First-principles data

- Sc3SiS2 (Immm), ε_biax = -0.5% in the (001) plane: r2SCAN+D3(BJ) volume per atom 18 Å³/atom
- Pt5Ru (Cmmm): r2SCAN volume per atom 15 Å³/atom
- V5Ir (Cmmm): rVV10 volume per atom 14 Å³/atom
- C6H6In2F2O4 (P-1), at 2 GPa: r2SCAN+D3(BJ)-ATM volume per atom 10 Å³/atom
- Mg4Sc5Ni (P4/mmm): vdW-DF-C09 volume per atom 21 Å³/atom
- TiSSe (I2_12_12_1), +2% [010] uniaxial strain: PET-MAD-S 1.6+D3(BJ) (machine-learned potential) volume per atom 27 Å³/atom
- CTe2 (Cmce): HSE06+D3 volume per atom 37 Å³/atom
- Li14P2N6O3 (P-3), ε_biax = +1.2% in the (0001) plane: PBEsol volume per atom 9 Å³/atom
- TeAsBr (P3m1): rev-vdW-DF2 volume per atom 29 Å³/atom
- Mo2Re2S7Se (P3m1): r2SCAN+D3(BJ) volume per atom 18 Å³/atom
- PdZrF6 (R-3): PBEsol (remark: doubtful: it relaxed to a cell whose proportions differ from the given one's by over 8%) volume per atom 17 Å³/atom
- ReZr2S2Se4 (P3m1): rev-vdW-DF2 volume per atom 23 Å³/atom
- PdFe8Pt (Cmmm): PBEsol volume per atom 12 Å³/atom
- Ta4WMo3 (Pmmm): PBEsol volume per atom 16 Å³/atom
- PdV7Ge4 (P-3m1): MACE-MPA-0 (machine-learned potential) volume per atom 14 Å³/atom
- CuAgB2Se4 (I-4), +1% biaxial strain in the (001) plane: PET-MAD-S 1.6 (machine-learned potential) volume per atom 18 Å³/atom